Ca4Ga3Sn (No. 25) was studied in DFT (r2SCAN), where its density of states at the Fermi level equals 0.51 per eV per atom.

Within DFT (r2SCAN), YRhPd4 (Cmmm) is found to have a density of states at the Fermi level of 0.77 per eV per atom.

Sc2Pd2Si (No. 15) was studied in DFT (r2SCAN), where its density of states at the Fermi level equals 0.46 per eV per atom.

LaAg4Al2 (No. 139) was studied in DFT (r2SCAN), where its density of states at the Fermi level equals 0.40 per eV per atom.